Calculated properties

Compound & Symmetry & Method & Result \\
\hline
trigonal K3At2Cl & #164 & r2SCAN+rVV10 & electron density-of-states effective mass 0.31 m_e; 300 K effective density of conduction-band states N_C 4.4e+18 cm^-3; spacing of the two lowest CBs 1.37 eV; effective mass of holes 2.0 m_e; DOS effective mass m*_DOS (holes) 3.8 m_e; N_v at 300 K 1.9e+20 cm^-3 \\
triclinic C24H34O2S2 & #2 & r2SCAN+rVV10 & electron density-of-states effective mass 6.7 m_e; 300 K effective density of conduction-band states N_C 4.4e+20 cm^-3; spacing of the two lowest CBs 0.29 eV; effective mass of holes 11 m_e; DOS effective mass m*_DOS (holes) 7.2 m_e; N_v at 300 K 4.9e+20 cm^-3 \\
BiCo(PO4)2 & P-3m1 & r2SCAN+U & electron density-of-states effective mass 5.2 m_e; 300 K effective density of conduction-band states N_C 2.9e+20 cm^-3; CB1–CB2 separation within the CBM spin channel 0.08 eV; effective mass of holes 3.6 m_e; DOS effective mass m*_DOS (holes) 5.8 m_e; N_v at 300 K 3.5e+20 cm^-3 \\
rhombohedral FrRb3Au4 & #166 & r2SCAN & electron density-of-states effective mass 0.63 m_e; 300 K effective density of conduction-band states N_C 1.2e+19 cm^-3; spacing of the two lowest CBs 2.10 eV; effective mass of holes 0.23 m_e; DOS effective mass m*_DOS (holes) 0.21 m_e; N_v at 300 K 2.5e+18 cm^-3 \\